Calculated properties

Task: estimate the HSE06 on r²SCAN geometries result for an O atom (bonded to 3 In; 2.94 Å from the defect) at an O vacancy holding one H (charge -1; as H on metal; the missing O was bonded to 3 In and 1 Ga; nearest metals Zn at 1.4 Å, In at 1.8 Å, In at 2.3 Å, Ga at 3.0 Å and Ga at 3.5 Å) in amorphous InGaZnO4 of low density (5.53 g/cm³) (remark: such values missed their lab check; a learned potential made the glass; metals trap two of the electrons, and in HSE06 such forms are almost never as stable as charge +1; includes a lasting rearrangement of the glass).
Answer: quadrupole coupling C_Q of ¹⁷O 5.35 MHz

Q: What does RPBE//rev-vdW-DF2 give for Ru(cyclo[CCH2CH2CHCHCH2CH2CH]) adsorbed on Ru(0001) (remark: the same calculation in rev-vdW-DF2 missed its lab check)?
A: The formation energy (against Ru(s), CH4(g) and H2(g)) is 10.17 eV.

Q: What does HISS give for interstitial W in 4H-SiC [P63mc] (net spin 1 μB at charge +1 and 0 μB at charge 0) (remark: such values missed their lab check)?
A: The emission width at 0 K (electron capture at charge +1) is 0.34 eV and the emission width at 0 K (hole capture at charge 0) is 0.39 eV.

Q: What does r²SCAN+rVV10 give for GaN(10-10) + 18.3 F/nm² (adsorbed on the bare surface) (A = 0.99 nm² per surface cell) (remark: a rebuilt layer, which a real surface needn't reach; from a provisional projection)?
A: The mean ICOHP of the intact back bonds to N before the modification (surface Ga bonded to 1 F of the added atoms) is -5.91 eV and the mean ICOHP of the intact back bonds to N after the modification (surface Ga bonded to 1 F of the added atoms) is -6.13 eV.

Q: What does ωB97M-V/SMD//B3LYP-D4 with no outer waters give for [ScF3(H2O)3]⁰(aq) (octahedrally coordinated, singlet spin state)?
A: The HOMO energy is -12.208 eV, the LUMO energy (may be a diffuse state) is 0.544 eV, the continuum solvation energy is -242.6 kJ/mol and the dipole moment is 18.50 D.

Q: What does ωB97M-V/SMD//B3LYP-D4 give for the second transition state in the aqueous cleavage of the Si-C bond of Si(CH2SiH3)(OH)2-CH2SiH3 (a cluster model of SiC or SiCO) by OH⁻ (3 further explicit waters, etchant at 1 mol/L, associative path; at this point: Si-C breaks and H transfer)?
A: The Si-C Wiberg bond order (bond to the leaving group) is 0.20, the intrinsic atomic orbital charge on the central Si is 1.77 e and the intrinsic atomic orbital charge on the leaving C is -1.23 e.

Q: What does r²SCAN-D4/SMD//B3LYP-D4 give for Ge-O bond cleavage in Ge(OH)3-OH by HCl in aqueous solution (3 extra explicit H2O, [preassociated etchant] = 1 M, associative mechanism) (remark: this method missed its lab check)?
A: The Gibbs energy of the reactant complex relative to the separated reactants (25 °C) is 7.7 kJ/mol, the Gibbs energy of the first transition state relative to the separated reactants (Ge-Cl forms, 25 °C) is 22.5 kJ/mol, the Gibbs energy of the first intermediate relative to the separated reactants (adduct, 25 °C) is 13.4 kJ/mol, the Gibbs energy of the second intermediate relative to the separated reactants (adduct, 25 °C) is 5.1 kJ/mol, the Gibbs energy of the third transition state relative to the separated reactants (Ge-O breaks, 25 °C) is 24.7 kJ/mol and the Gibbs energy of the product complex relative to the separated reactants (25 °C) is 7.0 kJ/mol.

Task: estimate the RPA@PBEsol on r²SCAN+rVV10 geometries result for a parallel bilayer of H-WTe2 on H-MoTe2 in AbA CaC stacking (stacking written from the bottom layer up, anion sites capitalized, lattice mismatch fully accommodated by strain) (remark: not checked against measurements; sensitive to the layer spacing, which this method didn't relax).
Answer: energy relative to AbA BcB stacking -2.48 meV per unit cell